{"compound": "the reaction CH3N* → CH2N* + H* on Mo(321)", "method": "harmonic transition-state theory on RPBE//rev-vdW-DF2", "base-10 logarithm of the forward reaction rate constant in s⁻¹ at 200 °C": 6.9, "base-10 logarithm of the forward reaction rate constant in s⁻¹ at 300 °C": 7.8, "base-10 logarithm of the forward reaction rate constant in s⁻¹ at 400 °C": 8.4, "log10 of the reverse rate constant in s⁻¹ at 300 °C, per site at unit coverages": 5.1}